Computed values

## Pb_S point defect in suspended monolayer 2H-MoS2
r2SCAN+rVV10 results
remark: a lower bound, as the guest's own compounds aren't counted; not checked against measurements
formation energy when neutral (Mo-rich, with Pb from fcc Pb): 1.29 eV
formation energy when neutral (S-rich, with Pb from fcc Pb): 2.68 eV

## vacancy of S beside a vacancy of S in the same plane in free-standing monolayer WSSe (Janus 2H)
HSE06 results
remark: not checked against measurements
formation energy when neutral (from α-S): 6.62 eV

## F substituting for Se in free-standing monolayer GaSe
HSE06 results
remark: a lower bound, as the guest's own compounds aren't counted; not checked against measurements
formation energy when neutral (Ga-rich, with F from F2 gas): -2.06 eV
formation energy when neutral (Se-rich, with F from F2 gas): -0.64 eV

## Al on N's site in free-standing monolayer h-BN
r2SCAN+rVV10 results
remark: the same atoms are lower as another defect; depends on the cell's size; not checked against measurements
formation energy when neutral (from fcc Al and N2 gas): 9.36 eV